| formula | space group | system | functional | surface energy γ [J m⁻²] |
|---|---|---|---|---|
| ZrWMo(211) surface | No. 74 | - | r²SCAN | 2.92 |
| Ni4TiGeO8(310) surface | No. 216 | - | r2SCAN+U | 1.80 |
| LiSO3Cl(001) surface | No. 12 | - | r²SCAN | 0.03 |
| NiTi3S6 | R-3 | (11-23) surface | r²SCAN | 0.47 |
| CoBe2(010) surface | No. 63 | treated as non-magnetic | r²SCAN | 2.70 |
| BaZrO3(100) surface | No. 74 | - | r2SCAN+rVV10 | 1.53 |
| Ca2NdNbO6 | Pc | (111) surface | r²SCAN | 1.20 |
| Sr7W4O19(100) surface | No. 12 | - | r2SCAN+rVV10 | 0.89 |
| CaCu4In(100) surface | No. 216 | - | GGA-PBEsol | 1.32 |
| MgCrB4(101) surface | No. 55 | - | GGA-PBEsol | 2.76 |
| SiAsN3(10-1) surface | No. 4 | - | r²SCAN | 1.26 |
| HoScOs | Pnma | (201) surface | r²SCAN | 1.33 |